Q: What does LDA on r2SCAN geometries give for 1/3[2-1-10](0001) slip in SiC in P63mc (4H polytype, shuffle set, 2% biaxial compressive strain) (remark: not checked against measurements)?
A: The unstable stacking-fault energy, also relaxed sideways is 3634 mJ/m².